DFT-HSE06 gives Li$_2$HfP$_2$ (space group P$\bar{3}$m1) a K$_0$ of 72 GPa.
DFT-PBEsol gives Y$_4$ZnGe$_3$ (space group P4/mmm) a K$_0$ of 74 GPa.
PET-OMat-S (machine-learned potential) predicts that HfV$_2$MoO$_6$ (space group R3) has a K$_0$ of 170 GPa.
DFT-PBEsol predicts that La$_4$SnS$_3$ (space group I4/mmm) has a K$_0$ of 73 GPa.
PET-OMAD-S (machine-learned potential) gives NbCu$_3$ (space group P4/mmm) a K$_0$ of 150 GPa.
DFT-PBEsol predicts that BaPtZn$_2$ (space group R$\bar{3}$m) has a K$_0$ of 62 GPa.
PET-OMAD-S (machine-learned potential) gives GeTiO$_4$ (space group P2/c) a K$_0$ of 228 GPa.
PET-OMAD-S (machine-learned potential) gives VWCN (space group Pmn21) a K$_0$ of 337 GPa.
DFT-r2SCAN predicts that Ba$_2$Cd$_2$Cu$_4$ZnHg (space group C222) has a K$_0$ of 52 GPa.
DFT-PBEsol predicts that HgInGaTe$_4$ (space group I$\bar{4}$) has a K$_0$ of 29 GPa.
DFT-PBEsol gives SrBaTi$_2$N$_4$ (space group P4mm) a K$_0$ of 121 GPa.
DFT-HSE06 predicts that MgScAgNi (space group F-43m) has a K$_0$ of 87 GPa.
DFT-HSE06 gives ZrPd$_2$Au (space group I4/mmm) a K$_0$ of 177 GPa.
DFT-PBEsol predicts that Co$_9$Al$_2$Ga (space group Immm) has a K$_0$ of 206 GPa.
DFT-HSE06 gives ScZrIn (space group P6$_3$/mmc) a K$_0$ of 88 GPa.
DFT-PBEsol gives MgAu$_2$Al (space group Cm) a K$_0$ of 108 GPa.
MACE-MPA-0 (machine-learned potential) predicts that Ba$_2$Sr$_2$Ti$_2$Se$_7$S (space group P1) has a K$_0$ of 22 GPa.
GFN1-xTB (tight binding) predicts that Ga$_2$Al$_2$NP$_3$ (space group C2) has a K$_0$ of 73 GPa.
DFT-PBEsol predicts that La$_5$YAu$_4$Li$_2$ (space group I4mm) has a K$_0$ of 46 GPa.
DFT-PBEsol gives Ta$_2$Ti (space group I4/mmm) a K$_0$ of 167 GPa.
PET-OMat-S (machine-learned potential) gives YIr$_2$B$_2$C (space group I4/mmm) a K$_0$ of 224 GPa.
DFT-PBEsol predicts that ZrNbTiN$_3$ (space group P6$_3$22) has a K$_0$ of 277 GPa.
DFT-PBEsol gives Rh7Pt (space group Fm-3m) a K$_0$ of 296 GPa.
HSEsol gives ordered MgS0.25Se0.25Te0.5 (space group #8) a K$_0$ of 45 GPa.
DFT (LDA) gives SrAlF6 (space group Fm-3m) a K$_0$ of 61 GPa.
DFT-PBEsol gives YLu3Sb2Se2 (space group Cm) a K$_0$ of 77 GPa.
SevenNet-0+D3(BJ) (machine-learned potential) gives BiSbSTeSe (space group Cm) a K$_0$ of 42 GPa.
PET-OMAD-S (machine-learned potential) predicts that BaMgSbF (space group P4/nmm) has a K$_0$ of 39 GPa.
PET-OMAD-S (machine-learned potential) gives YZrSnC (space group P$\bar{6}$m2) a K$_0$ of 102 GPa.
PET-OMat-S (machine-learned potential) gives NiCu$_2$Ag$_2$ (space group Cm) a K$_0$ of 125 GPa.
MACE-MPA-0 (machine-learned potential) gives Ba$_3$CaP$_4$As$_4$ (space group Cm) (remark: doubtful: it relaxed to a cell whose proportions differ from the given one's by over 8%) a K$_0$ of 40 GPa.
DFT-PBEsol gives K$_2$Au$_2$Se$_3$S (space group Amm2) a K$_0$ of 24 GPa.